We ran r²SCAN on WAg₂O₄ [Cc] and found that its ΔHf is -1.37 eV atom⁻¹. In experiments on WAg2O4 (phase not stated), the formation enthalpy is -221.2 kcal/mol (298 K).

We ran r2SCAN+D4 on Hg₂AsCl [Pmma] and found that its closest approach in energy of the top valence band to the next lower band around the VBM is 0.20 eV, its mh* along the lightest direction is 0.13 m_0, its highest hole effective mass in any crystal direction is 2.52 m_0, its VB1–VB2 splitting at the VBM is 0.35 eV and its heavier-carrier mean m* is 0.33 m_0.

We ran r²SCAN on SnIrCa [P6̄2m] and found that its density ρ is 9.08 g/cm³, its signed distance to the hull of all other phases (positive above) is 46 meV atom⁻¹, its atomization energy per atom is 4.73 eV atom⁻¹ and its electronic density of states at the Fermi level N(EF) is 0.45 per eV per atom.

We ran r2SCAN, for the best-conducting or the mean polarisation on Ti₂HfScN₄ [P4/mmm] and found that its first plasmon energy Ep (best-conducting or mean polarisation) is 2.46 eV.